defect complex of N_O and H near the interface of amorphous Al2O3 on amorphous InGaZnO4 (at a depth of 2.5 Å in amorphous InGaZnO4 from interface 1) was studied in r2SCAN (remark: one site in one model; includes a wider rearrangement of the stack; the passivant doesn't stay bonded at the defect; an unsure charge correction; not checked against measurements), where its hydrogen binding energy with respect to interstitial H 4.7 Å into amorphous InGaZnO4 (positive = bound), Fermi level at the valence-band maximum of amorphous InGaZnO4 equals -0.43 eV and its hydrogen binding energy with respect to interstitial H 4.7 Å into amorphous InGaZnO4 (positive = bound), Fermi level in the middle of the amorphous InGaZnO4 band gap equals -0.43 eV.